DFT results

HSE06 hybrid DFT gives LiH [Fm-3m] a valence band complexity factor Nv*K* from HSE06 of 14.5, a hole mass mh along the lowest-mass direction with the HSE06 hybrid functional of 0.46 mₑ, a mh* in the heaviest direction (HSE06) of 0.46 mₑ, an assured hole Fermi surface complexity factor (HSE06) of 14.5 and an assured DOS mass md* for holes from HSE06 of 2.70 mₑ.
r2SCAN meta-GGA gives YSc3 [#63] an rms group velocity of electrons at the Fermi energy of 1.82 10⁵ m/s, an ωp,a of 2.07 eV, a ħω_p,b of 0.62 eV and a plasma energy along the c direction of 1.11 eV.
r2SCAN meta-GGA gives Ti3W2Zn [#123] a G of 41 GPa and a Young's modulus of elasticity of 114 GPa.
Boltzmann equation in PET-MAD, on a structure that the potential relaxed and DFT didn't predicts that Ag3AuTe2 [#214] (temperature: 300) has an average phonon linewidth as a percentage of frequency at 300 K from a BTE calculation with a machine learning potential (MLP) of 34.00 %.